Simulation summary

* bare W(110), reaction Ti(NMe2)4 → C8H23N4Ti* + H* (by C-H scission; Ti(NMe2)4 = tetrakis(dimethylamido)titanium), 1.13 nm² cell: r2SCAN+rVV10 C–H separation at the saddle point for the bond that breaks 1.47 angstrom, lower limit of the transition-state imaginary frequency 1107 1/cm, zero-point vibrational energy (ZPVE) correction to the transition-state energy vs separated reactants -0.08 eV
* clean Ru(0001), reaction benzaldehyde → C7H5O* + H* (by C-H scission), supercell area of 1.01 nm²: r2SCAN+rVV10 C–H separation at the saddle point for the bond that breaks 1.54 angstrom, lower limit of the transition-state imaginary frequency 723 1/cm, zero-point vibrational energy (ZPVE) correction to the transition-state energy vs separated reactants -0.19 eV
* H-passivated GaN(0001̄), reaction In(CH3)3(g) + H* → In(CH3)2* + CH4(g) (exchange with a surface group; the molecule's C atom bonds to the surface group's H atom, and the rest of the molecule stays on the surface) at a surface N atom, θ(H) = 3/4, in-plane cell area 1.05 nm²: r2SCAN+rVV10 d(C–H) at the TS (bond formed) 1.31 angstrom, transition-state interatomic distance of the In–C bond broken in the reaction 2.55 angstrom, transition-state interatomic distance of the N–H bond broken in the reaction 1.46 angstrom, lower bound on the TS imaginary frequency 1156 1/cm
* clean Cu(111), reaction pyrrole → C4H4N* + H* (by C-H scission), supercell area of 0.88 nm²: r2SCAN+rVV10 C–H separation at the saddle point for the bond that breaks 1.64 angstrom, lower limit of the transition-state imaginary frequency 1145 1/cm
* clean Mo(110), reaction SiMe3(NHSiMe3) → C6H18NSi2* + H* (by C-H scission; SiMe3(NHSiMe3) = hexamethyldisilazane), supercell area of 1.12 nm²: r2SCAN+rVV10 C–H separation at the saddle point for the bond that breaks 1.44 angstrom, lower limit of the transition-state imaginary frequency 1024 1/cm
* H-covered GaP(001)-2×2, reaction Ga(CH3)3(g) + H* → Ga(CH3)2* + CH4(g) (exchange with a surface group; the molecule's C atom bonds to the surface group's H atom, and the rest of the molecule stays on the surface) at a surface P atom, one H on each dimer, 1.18 nm² cell: r2SCAN+rVV10 d(C–H) at the TS (bond formed) 1.45 angstrom, transition-state interatomic distance of the Ga–C bond broken in the reaction 2.19 angstrom, transition-state interatomic distance of the P–H bond broken in the reaction 1.72 angstrom, lower bound on the TS imaginary frequency 1082 1/cm
* clean TiN(100) surface, reaction PhNMe2 → C8H10N* + H* (by C-H scission, on the surface's metal atoms; PhNMe2 = N,N-dimethylaniline), supercell area of 1.16 nm²: r2SCAN+rVV10 C–H separation at the saddle point for the bond that breaks 1.64 angstrom, lower limit of the transition-state imaginary frequency 782 1/cm, zero-point vibrational energy (ZPVE) correction to the transition-state energy vs separated reactants -0.15 eV
* otherwise H-covered Si(001)-2×1 with rebonded SB steps, reaction CH3* + H* → CH4(g) (recombinative desorption) at two neighbouring rebonded atoms at a step's foot (Si-CH3 and Si-H), 4.73 nm² cell: r2SCAN+rVV10 d(C–H) at the TS (bond formed) 1.33 angstrom, transition-state interatomic distance of the Si–C bond broken in the reaction 2.16 angstrom, transition-state interatomic distance of the Si–H bond broken in the reaction 2.01 angstrom, lower bound on the TS imaginary frequency 1124 1/cm
* bare C54-TiSi2(001), reaction RuCp2 → C10H9Ru* + H* (by C-H scission, with further changes of bonds; RuCp2 = bis(cyclopentadienyl)ruthenium), 1.57 nm² cell: r2SCAN+rVV10 (remark: other bonds change too; the slab has a lower form) C–H separation at the saddle point for the bond that breaks 1.51 angstrom, lower limit of the transition-state imaginary frequency 990 1/cm, zero-point vibrational energy (ZPVE) correction to the transition-state energy vs separated reactants -0.18 eV
* H-passivated 4H-SiC(0001) surface with bilayer steps, reaction CH3(g) + H* → CH4(g) (abstraction by a radical) at a surface C atom at a step's edge, surface supercell of 2.62 nm²: r2SCAN+rVV10 d(C–H) at the TS (bond formed) 1.41 angstrom, transition-state interatomic distance of the C–H bond broken in the reaction 1.32 angstrom, lower bound on the TS imaginary frequency 1544 1/cm
* H-covered diamond(001)-2×1, reaction CH3(g) + H* → CH4(g) (abstraction by a radical) at a surface C atom, surface supercell of 1.01 nm²: r2SCAN+rVV10 d(C–H) at the TS (bond formed) 1.39 angstrom, transition-state interatomic distance of the C–H bond broken in the reaction 1.32 angstrom, lower bound on the TS imaginary frequency 1498 1/cm
* H-passivated AlN(0001̄), reaction In(CH3)3(g) + H* → In(CH3)2* + CH4(g) (exchange with a surface group; the molecule's C atom bonds to the surface group's H atom, and the rest of the molecule stays on the surface) at a surface N atom, θ(H) = 3/4, in-plane cell area 1.00 nm²: r2SCAN+rVV10 d(C–H) at the TS (bond formed) 1.32 angstrom, transition-state interatomic distance of the In–C bond broken in the reaction 2.54 angstrom, transition-state interatomic distance of the N–H bond broken in the reaction 1.47 angstrom, lower bound on the TS imaginary frequency 1173 1/cm
* otherwise H-covered In0.25Ga0.75N(0001), reaction CH3* + H* → CH4(g) (recombinative desorption) at two neighbouring top atoms (Ga-CH3 and Ga-H), H on three top atoms in four, 1.11 nm² cell: r2SCAN+rVV10 (remark: one random arrangement of the alloy) d(C–H) at the TS (bond formed) 1.36 angstrom, transition-state interatomic distance of the Ga–C bond broken in the reaction 2.20 angstrom, transition-state interatomic distance of the Ga–H bond broken in the reaction 1.94 angstrom, lower bound on the TS imaginary frequency 1145 1/cm
* clean Co(0001), reaction Mo(MeCp)(CO)2(NO) → C8H6MoNO3* + H* (by C-H scission; Mo(MeCp)(CO)2(NO) = dicarbonyl(methylcyclopentadienyl)(nitrosyl)molybdenum), supercell area of 0.84 nm²: r2SCAN+rVV10 (remark: other bonds change too) C–H separation at the saddle point for the bond that breaks 1.64 angstrom, lower limit of the transition-state imaginary frequency 970 1/cm
* bare WC(0001), ending in W, reaction SiMe3(NMe2) → C5H14NSi* + H* (by C-H scission; SiMe3(NMe2) = (dimethylamino)trimethylsilane), supercell area of 0.88 nm²: r2SCAN+rVV10 C–H separation at the saddle point for the bond that breaks 1.44 angstrom, lower limit of the transition-state imaginary frequency 1022 1/cm, zero-point vibrational energy (ZPVE) correction to the transition-state energy vs separated reactants -0.12 eV
* clean Pt(111), reaction Hf(MeCp)2Me2 → C14H19Hf* + H* (by C-H scission; Hf(MeCp)2Me2 = dimethylbis(methylcyclopentadienyl)hafnium), supercell area of 1.07 nm²: r2SCAN+rVV10 (remark: its electronic state is in doubt) C–H separation at the saddle point for the bond that breaks 1.46 angstrom, lower limit of the transition-state imaginary frequency 960 1/cm